We ran r2SCAN on r2SCAN+rVV10 geometries on a free-standing (001) slab of monoclinic (P21/c) HfO2 with 6 cation layers (2×1 cell, bare, 2 Sm and 1 V_O per 53 Å² cell with Sm substituted for Hf, dopants in the middle layers) (remark: not checked against measurements; the doped film is only metastable) and found that its solution energy of Sm taking up bixbyite Sm2O3 and giving off monoclinic HfO2 is 0.876 eV per Sm and its abs. change in face-to-face E_vac offset (doped vs. undoped) is 0.56 eV.